Calculated properties

Q: What does DFT-PBEsol give for Ag2MnCr2S6 in C2/m (remark: without LO-TO splitting)?
A: The highest-frequency Γ mode without LO–TO splitting is 392 cm-1.

Q: What does DFT (r2SCAN) give for monoclinic Al6As5P in C2, No. 5?
A: The formation energy per atom is -0.7 eV per atom.

Q: What does hybrid DFT (HSE06) give for the (101) surface of VSn2 in I4/mcm (8.3 Å film)?
A: The calculated bandgap is 0.0 eV.

Q: What does DFT-PBEsol give for the (100) orthorhombic AsCaMgSbSr surface in Cmc21, No. 36 (9.0 Å thick film)?
A: The E_vac − E_VBM is 3.7 eV.